First-principles data

[HSE06-D3//r2SCAN+rVV10] SiCl4 adsorbed on hydroxylated β-Ga2O3(010) with 5.8 terminal OH and 5.8 bridging OH per nm², coverage 0.73 per nm², reacted: split into SiCl3 (on O) and Cl (on Ga), 1 Si-Cl bond opened (remark: not checked against measurements; other products may be lower): reaction energy for chemisorption from the gas, with reaction at the surface (negative = exothermic) = -2.06 eV
[LAK on r2SCAN geometries] a-InGaO (In:Ga = 1:2), O atom (bonded to 1 In and 2 Ga; 3.96 Å from the defect) at interstitial H (charge -1; as H on metal; nearest metals In at 1.9 Å, In at 1.9 Å, Ga at 2.7 Å, Ga at 2.8 Å and Ga at 3.3 Å) (remark: such values missed their lab check; a learned potential made the glass; usually not the lowest form at this charge): oxygen-17 quadrupolar coupling C_Q = 4.77 MHz
[DFT (LDA)] SrTiO3 (perovskite, 4 f.u. cell, 1 Ba in place of Sr), (110) film at -2% biaxial strain, space group Pmm2, pseudocubic axes a ≤ b, single domain at 0 K and fixed strain (remark: the same calculation in r2SCAN+rVV10 missed its lab check; functionals disagree on how polar it is; for one orientation of the dopants; seems to include a switch that may be irreversible; the cell is polar, so this may be a frozen ferroelectric's response; r2SCAN+rVV10 missed a lab check of how strain shifts anatase's soft mode; omits the quantum motion that keeps real SrTiO3 non-polar): electric-field-induced polarisation at 1 MV/cm along the softer of the two film-normal directions = 34.21 μC/cm², electrostatic energy density stored at 1 MV/cm in the dielectrically softer direction along the film normal = 7.22 J/cm³
[B2GP-PLYP-D3(BJ)//ωB97X-D3(BJ)] gas-phase electron-impact dissociative ionization e + BHF → BF⁺ + H + 2e (remark: not checked against measurements): 0 K thermochemical threshold energy = 13.00 eV
[HSE06 on r2SCAN+rVV10 geometries] wurtzite AlN doped with 8.33% Sc on the cation sites, biaxially strained (+2%) (0001) film, single Al44Sc4N48 SQS, coherent polarization reversal through the layered hexagonal phase (remark: not checked against measurements): ferroelectric switching energy barrier = 232.9 meV per formula unit
[PBE0-D3(BJ)//ωB97X-D3(BJ)] bond scission in a free SiH(NH2)2 molecule to form SiH(NH2) and NH2 (remark: not checked against measurements): BDE(0 K) = 2.87 eV
[r2SCAN on r2SCAN+rVV10 geometries] pristine p(2×2)-reconstructed Ge(100) with buckled dimers, C atom (in C9H24HfN3; bonded to 2 H, N and C; one of 3 alike) of the adsorbed product of the step Hf(NEtMe)4 → Hf(NEtMe)3* + NEtMe*, at a coverage of 0.78/nm² (remark: the product may have lower forms): initial-state Bader charge of C (no core hole) = 0.33 e, QTAIM charge of C in the presence of the core hole, including the hole's charge = -0.77 e, ΔN_Bader of the adsorbate (core-hole state minus ground state, overestimates charge transfer) = 0.26, initial-state C 1s CLS range over like atoms (max − min) = 0.23 eV
[ωB97M-V/C-PCM//B3LYP-D4] aqueous cleavage of the Si-C bond of Si(OH)3-C2H5 (a cluster model of a low-k film, as made or after a plasma) by water, 3 further explicit waters, in pure water, dissociative path (remark: this method missed its lab check): overall free-energy barrier ΔG‡ (25 °C, largest climb from the reactants or any earlier minimum) = 210.6 kJ mol⁻¹, decadic logarithm of the Eyring–Polanyi rate per bond in s⁻¹ at 25 °C in neat water = -24.1
[LAK ΔSCF on r2SCAN geometries] monoclinic HfO2(010) between TiN(001) electrodes, O atom (bonded to 3 Hf at 2.04 to 2.16 Å; 3.1 Å from the defect's centre; 4.4 Å into the monoclinic HfO2(010) from the electrode's outer plane) at N on O's site (2.1 Å into the monoclinic HfO2(010) from the electrode's outer plane) in a stack (remark: atoms' shifts narrowly missed their lab check; one small model of the interface; the stack has a lower, rebuilt form; includes a wider rearrangement of the stack; atoms move off their sites): O 1s core-level shift (CLS) referenced to the same atom in the defect-free cell = 0.97 eV
[PBEsol on r2SCAN geometries] an extra Na atom in amorphous AlN, charge +1, Fermi level at mid-gap, mean over cells' lowest sites (remark: not checked against measurements; a learned potential made the glass; the glass settled further in some cells): dissolution energy relative to bulk Na = -0.03 eV, E_sol vs. isolated Na atom = -1.18 eV
[PBEsol ΔSCF on HSE06 geometries] SiO2/GaN(1-100) interface, mean line of the regular N atoms inside the GaN in a stack (remark: one small model of the interface): N 1s binding energy relative to the GaN VBM, calibrated to one measured peak = 396.25 eV
[CCSD(T)//ωB97X-D3(BJ)] gas-phase electron-impact dissociative ionization e + Mo(O)HCl → MoOCl⁺ + H + 2e (remark: not checked against measurements; some of this molecule's thresholds have a large triples correction): 0 K thermochemical threshold energy = 11.24 eV
[DFT-r2SCAN] amorphous InGaZnO4 (cooled at 270 K/ps), Zn atom (bonded to 4 O; 2.82 Å from the defect) at an O vacancy (charge 0; the missing O was bonded to 1 In, 1 Ga and 1 Zn; nearest metals Ga at 1.6 Å, In at 2.4 Å, Zn at 2.5 Å, Zn at 2.8 Å and In at 3.0 Å) (remark: such values missed their lab check; a learned potential made the glass; it may ionize in a larger cell): electric quadrupole interaction constant C_Q(⁶⁷Zn) = -22.3 MHz, electric field gradient asymmetry parameter = 0.55
[detailed balance with unit sticking on r2SCAN+rVV10//rev-vdW-DF2] Al(C2H5)2Cp adsorbed on Al/Co-terminated CoAl(110) (remark: the same calculation in rev-vdW-DF2 missed its lab check on binding energies; the slab's lower magnetic state isn't used): log₁₀ of the desorption rate coefficient in s⁻¹ at 200 °C = -17.4, log₁₀ of the desorption rate coefficient in s⁻¹ at 300 °C = -10.8, log₁₀ of the desorption rate coefficient in s⁻¹ at 400 °C = -6.1
[rev-vdW-DF2//r2SCAN+rVV10] clean (100)-oriented TiN surface, reaction C6H6 → C6H5* + H* (by C-H scission, on the surface's metal atoms), surface cell area 1.16 nm² (remark: not checked against measurements; its electronic state is in doubt): energy change of reaction from isolated reactants to adsorbed products = 0.65 eV
[rev-vdW-DF2] PtCl2(CO)2(a) + SiH3(a) → PtCl(CO)2(a) + SiH3Cl(a) step at the silicon-terminated (011) plane of PtSi (indexed with b < a < c) (remark: this method missed its lab check; a pose with a barely broken bond is lower; the barrier may be far too high, as the path may not begin at the reactant's lowest pose; further bonds break past the saddle): activation energy E_a (reference: reactants adsorbed separately) = 0.39 eV
[scalar-relativistic LDA] single gas-phase pair of neutral Ru and Os atoms, lowest-energy state found, classical scattering from the repulsive branch, as a function of c.m. collision energy (remark: not checked against measurements): momentum transfer cross-section σ_mt at a collision energy of 100 eV = 4.70 Å², momentum transfer cross-section σ_mt at a collision energy of 300 eV = 3.26 Å², momentum transfer cross-section σ_mt at a collision energy of 1000 eV = 1.97 Å², momentum transfer cross-section σ_mt at a collision energy of 3000 eV = 1.11 Å²
[PBE0-D3(BJ)//ωB97X-D3(BJ)] formation of the Se(CF3)⁺/Cl⁻ ion pair in electron collisions with free Se(CF3)Cl molecules (remark: not checked against measurements): 0 K thermochemical threshold energy = 8.99 eV
[ωB97M-V//PBE0-D3(BJ)] gaseous NiF2: spin multiplicity of the lowest-energy spin state = 3
[ωB97M-V/SMD//B3LYP-D4 with 12 explicit outer waters] [Ni(HPO4)(H2O)5] dissolved in water, octahedral, triplet, ligand bound by 1 phosphoryl O, protonated at phosphoryl O; ligand, in any protonation state: phosphate: net intrinsic atomic orbital charge of the outer-sphere water molecules = 0.04 e
[CCSD(T)//ωB97X-D3(BJ)] gas-phase dissociation SiMe(OMe)2 → Si(OMe)2 + CH3 (remark: not checked against measurements): BDE(0 K) = 1.65 eV
[DFT-r2SCAN] D513 Cu2Al3(11-20) with one adsorbed F atom per cell, surface area per cell: 142 Å² (remark: not checked against measurements; a wider cell would probably scatter more): share of surface-reflected electrons that conserve k∥ = 0.87, electron band-switching probability on reflection = 0.11
[PBEsol ΔSCF on r2SCAN geometries] amorphous SiO2 between Ru(0001) electrodes with 1.1 more O per nm², mean line of the regular Ru atoms inside the electrode in a stack (remark: one small model of the interface): shift in Ru 3d core-electron binding energy (CEBE) on going from RuO4 gas (vacuum-level zero) to the solid (Fermi-level zero) = -14.59 eV
[DFT-r2SCAN] Σ7 (321)[-111] symmetric tilt grain boundary in fcc Al: radius of the largest empty sphere, measured to the nearest atom center = 2.24 angstrom